DFT results

* cobalt (space group #194), isolated 1.19 nm thick (0001) slab, 6 atomic planes, ordered array of 9.6 F adatoms per nm² on the upper surface: RPBE on rescaled PBEsol geometries largest atomic magnetic moment 1.96 μB, lowest atomic magnetic moment (negative if opposed to the largest) 0.13 μB, net sum of the atomic magnetic moments (per 13-atom cell) 20.82 μB
* Ni (space group Fm-3m), free-standing 1.21 nm thick (100) film, 7 atomic layers: RPBE on rescaled PBEsol geometries largest atomic magnetic moment 0.74 μB, lowest atomic magnetic moment (negative if opposed to the largest) 0.64 μB, net sum of the atomic magnetic moments (per 7-atom cell) 4.80 μB
* titanium (space group #194), isolated 5.1 nm thick (0001) slab, 22-atomic-layer-thick film: r2SCAN (remark: magnetic here, unlike the bulk, perhaps spuriously; functionals differ widely on its moments) largest atomic magnetic moment 0.91 μB, lowest atomic magnetic moment (negative if opposed to the largest) -0.91 μB, net sum of the atomic magnetic moments (per 22-atom cell) 0.00 μB